Simulation summary

La4Mn8GeSi3C4 [Pmm2, no. 25]
functional: DFT-r2SCAN
average volume per atom: 16.4 Å3/atom